DFT results

1. SrZnAs2O7 in P21/c, at 300 K: r2SCAN lattice thermal conductivity (a) 2.4 W/(m K), lattice thermal conductivity (b) 2.2 W/(m K), lattice thermal conductivity (c) 2.1 W/(m K)